First-principles data

BiScSe (Pnma) was studied in HSE06, where its calculated electronic band gap equals 0.62 eV.
The (100) surface of LaV3O9 (C2221) was studied in r2SCAN, where its H2 adsorption energy ΔE_ads in the molecular state from r2SCAN equals -0.14 eV.
Within HSE06, Sr3Ga2O6 (P1) is found to have a calculated electronic band gap of 4.51 eV.
PdAs2O6 (P-31m) was studied in PBEsol, where its shear modulus G equals 79 GPa and its elastic modulus (E) equals 203 GPa.
Within optB86b-vdW, Al15As17S48 (Cm) (no spin) is found to have a volumetric mass density of 3.10 g cm⁻³.
Within r2SCAN, a neutral B vacancy in K2B4O7 (P-1) is found to have a M_tot(with vacancy) − M_tot(pristine) of 1 μB.
Within DD-r2SCANH with spin-orbit coupling, wolframite-type ZnWO4 is found to have a calculated electronic band gap of 5.04 eV.
Within r2SCAN, the (131) surface of Mg6Se5S (C2/m) is found to have a specific surface energy of 0.40 J/m2.
Within r2SCANh, Sc10Se19 (P42/n) is found to have an atomic volume of 20.6 A^3/atom.
ScPd6Sn (P4/mmm) was studied in r2SCAN, where its volumetric mass density equals 10.51 g cm⁻³, its decomposition energy (negative if stable) equals 1 meV atom⁻¹, its cohesive energy equals 4.67 eV/atom and its D(EF) equals 0.30 per eV per atom.
MnNi2 (I41/amd) was studied in r2SCAN, where its average energy of a set of vacancies equals 1.93 eV.
Within r2SCAN, a (20-21)-oriented Pd4PbSb3 surface (P-6m2) is found to have a specific surface energy of 0.83 J/m2.